{"compound": "HfSiO4", "space_group": "I41/amd", "system": "V migration by the interstitial mechanism, path: the lowest for long-range travel along one line, charge +2", "method": "r2SCAN meta-GGA", "remark": "the supercell may bias an open shell's anisotropy; not checked against measurements", "lowest principal value of the migration dipole tensor, P_saddle − ⟨P_ground⟩ with the ground state averaged over its orientations (positive when it dilates the lattice) [eV]": -3.9, "intermediate principal component of the activation elastic dipole, saddle point minus orientation-averaged ground state (positive if it expands the crystal) [eV]": 2.8, "largest principal value of the saddle-point elastic dipole tensor relative to the orientationally averaged ground-state dipole tensor (positive for lattice expansion) [eV]": 8.8}
{"compound": "otherwise uncovered GaP(110)", "system": "reaction AsH2C(CH3)3(g) + Cl* → AsHC(CH3)3* + HCl(g) (exchange with a surface group; the molecule's H atom bonds to the surface group's Cl atom, and the rest of the molecule stays on the surface) at a surface Ga atom, hydrogen attached to an adjacent phosphorus atom, in-plane cell area 1.25 nm²", "method": "RPBE//r2SCAN+rVV10", "remark": "not checked against measurements; no saddle was found", "barrier height ΔE‡ referenced to the adsorbed reactant state [eV]": 1.25}
{"compound": "theta-Al2O3", "space_group": "C2/m", "system": "F on O's site next to F on O's site, charge -1, spin 1/2, on the O site with 3 Al at a mean 1.83 Å and the O site with 3 Al at a mean 1.79 Å, about C1 symmetry, nucleus: Al with 5 O at 1.88 to 2.04 Å, 2.86 Å from the atom with the most spin", "method": "HSE06 hybrid DFT", "²⁷Al CQ [MHz]": -4.74, "electric field gradient asymmetry parameter": 0.78, "N↑ − N↓ in the atom's Voronoi cell [electrons]": 0.239, "local s-channel spin population (PAW-sphere projection) [electrons]": 0.059, "p-projected spin magnetization within the atom's PAW sphere [electrons]": 0.048, "d-orbital spin population in the atom's PAW sphere [electrons]": 0.010}
{"compound": "amorphous SiO2 with 4.1 OH per nm²", "system": "etch step (*O)SiF3 + HCl(g) + NH3(g) → *OH + NH3(g) + SiClF3(g) (HCl breaking the last Si-O back bond, with NH3 as the proton's relay; once the site has reacted with 2 HF), at the Si that starts bonded to F at 1.56, F at 1.57, F at 1.57 and O at 1.60 Å, whose 1.60 Å bond breaks, 1.45 nm² cell", "method": "HSE06-D3(BJ)//r2SCAN+rVV10 with a ωB97M-V cluster correction", "remark": "not checked against measurements; one patch of a glass that a learned potential made; one site of one small amorphous model; the product is barely a minimum; the surface is metastable, as it has a lower form", "reaction energy before product desorption (relative to isolated reactants) [eV]": -0.34, "total desorption energy of the two gaseous products [eV]": 0.71}
{"compound": "Si on Hf's site near the interface of HfO2 on Si(001)", "system": "interface 1: HfO2/top Si(001) face, depth into amorphous HfO2: 6.2 Å, site coordination: 6 O", "method": "HISS", "remark": "one site in one model; shallow levels aren't counted", "charge state stable for all Fermi levels in the Si band gap [e]": 0.00}
{"compound": "gas-phase adduct of Hf(OH)F3 with H2O preceding protonolysis to Hf(OH)2F2 and HF", "system": "multiplicity: singlet", "method": "ωB97M-V//ωB97X-D3(BJ)", "remark": "not checked against measurements", "ΔH_298 with respect to the isolated reactants [kJ/mol]": -68.7}
{"compound": "gaseous SiI(NMe2)3", "system": "name: tris(dimethylamino)iodosilane", "method": "binary-encounter-Bethe (BEB) theory on G0W0 levels//ωB97X-D3(BJ)", "remark": "not checked against measurements", "total ionisation cross section σ_ion for 70 eV electrons [Å²]": 34.6, "total ionisation cross section σ_ion for 100 eV electrons [Å²]": 33.1, "total ionisation cross section σ_ion for 200 eV electrons [Å²]": 25.7, "total ionisation cross section σ_ion for 500 eV electrons [Å²]": 14.8, "total ionisation cross section σ_ion for 1000 eV electrons [Å²]": 8.90}
{"compound": "reaction Cu(acac)2(g) + 2 Al(CH3)3(g) → Cu(s) + 2 Al(acac)(CH3)2(g) + 2 CH3(g)", "system": "acac: acetylacetonate", "method": "r2SCAN+rVV10//rev-vdW-DF2", "remark": "this method missed its lab check, putting depositions too far uphill", "electronic energy of reaction [eV]": -2.00, "reaction free energy at 200 °C with each gas at 1 bar [eV]": -2.58, "reaction free energy at 300 °C with each gas at 1 bar [eV]": -2.68, "reaction free energy at 400 °C with each gas at 1 bar [eV]": -2.78}